WC predicts that Ca2RuRhO6(110) surface [C2/m, monoclinic] (film thickness 11.9 Å) has a density of states within about 0.2 eV of the Fermi energy of 0.633 states/eV per atom, a DOS spin polarization near EF of -0.88 % and a highest spin moment of any atom of 0.524 μB. MVS predicts that Ba5Ca(110) surface [Amm2, orthorhombic] (film thickness 9.1 Å) has a density of states within about 0.2 eV of the Fermi energy of 1.483 states/eV per atom. LDA gives CaIn2SnBi2(110) surface [Pmc21, orthorhombic] (film thickness 8.6 Å) (remark: doubtful) a density of states within about 0.2 eV of the Fermi energy of 0.196 states/eV per atom. r²SCAN predicts that Hf3RuCu2 [P4/mmm] has a density of states within about 0.2 eV of the Fermi energy of 0.903 states/eV per atom.